Within r2SCAN+rVV10, FHNa2O [P21/m, #11] is found to have an energy of formation of -2.02 eV per atom.